Calculated properties

amorphous mixed oxide of indium, gallium and zinc in the atomic proportions 1:1:2, Ga atom (neighbours O at 1.87, 1.88, 1.89, 1.93 and 2.15 Å; nearest metal Ga at 3.10 Å), defect-free, quenched sample 4
functional: LAK ΔSCF on r2SCAN geometries
remark: not checked against measurements; a learned potential made the glass
core-electron binding energy shift ΔCEBE of Ga 2p from the Ga mean in the defect-free film: -0.08 eV

amorphous SiO2 with 4.1 OH per nm², reaction O-H* + SiH3(NiPr2) → O-SiH2(NiPr2)* + H2 (SiH3(NiPr2) = (diisopropylamino)silane), 1.45 nm² cell
functional: rev-vdW-DF2//r2SCAN+rVV10
remark: not checked against measurements; one patch of a glass that a learned potential made; the gaseous product is hardly bound there; the slab has a lower form
ΔEr for forming the adsorbed products from the non-interacting reactants: -1.30 eV

2-atom rhodium nucleus on the clean monoclinic HfO2(-111) surface, lowest form found, unreacted with the surface
functional: HSE06+D3(BJ)//r2SCAN+rVV10
remark: the same calculation in r2SCAN+rVV10 missed its lab check
mean adsorption energy per atom relative to free atoms (positive = exothermic): 2.95 eV

monoclinic ZrO2 [#14], C_O–Al_Zr center, charge +3, at a 3-fold site of O, C1 symmetry, local vibrational mode: the 3rd highest of 3
functional: r2SCAN meta-GGA
remark: its lab check passed, but had no case like this; may lie within the host's longitudinal optical band
harmonic vibrational frequency shift on substituting ¹³C for the defect's ¹²C: -6.6 1/cm

gaseous AlF2Cl, name: chlorodifluoroaluminium
functional: ωB97M-V//ωB97X-D3(BJ)
contribution of chlorine 3p atomic orbitals to the molecular orbital that loses an electron on vertical ionization: 91 %
contribution of fluorine 2p atomic orbitals to the molecular orbital that loses an electron on vertical ionization: 6 %
root-mean-square (RMS) radius of the orbital from which the electron is removed in vertical ionization: 1.3 angstrom

amorphous InGaZnO4 of low density (5.24 g/cm³), O atom (bonded to 2 In, 1 Ga and 1 Zn at 1.91 to 2.25 Å), defect-free, quenched sample 6
functional: r2SCAN meta-GGA
remark: such values missed their lab check; a learned potential made the glass
¹⁷O quadrupole coupling constant (C_Q): 2.45 MHz
η (EFG): 0.60

Mo3Al [Pm-3n], Cl trapped at a vacancy of Al, Cl next to 11 Mo, including the vacancy's formation, Cl taken from HCl with release of H2, removed Al referred to the pure element
functional: RPBE on rescaled r2SCAN geometries
remark: not checked against measurements
dissolution energy neglecting zero-point vibrations: 5.62 eV
ΔE_sol (with r2SCAN ZPE correction): 5.60 eV

a-TiO2 slab with 4.1 surface OH per nm², reaction [C6H6N]* + MoCl5 → Cl* + [C6H6N]MoCl4 at a full inhibitor layer of aniline (bound by aniline + OH* → C6H6N* + H2O; 2.7 per nm²), 1.46 nm² cell
functional: HSE06-D3(BJ)//r2SCAN+rVV10
remark: not checked against measurements; one patch of a glass that a learned potential made
ΔE, separated reactants → separated products: -0.63 eV